{"formula": "H2S adsorbed at the bare (100) facet of TiN", "case": "intact molecule, surface coverage 0.86 nm^-2", "xc": "vdW-DF2", "shortest S(adsorbate)-Ti(surface) bond length [Å]": 2.82}
{"formula": "MeSH adsorbed on bare C54-TiSi2(001)", "case": "intact molecule, surface coverage 0.64 nm^-2", "xc": "RPBE", "remark": "the thin slab distorts; the surface is metastable, as it has a lower form", "shortest S(adsorbate)-Ti(surface) bond length [Å]": 2.64}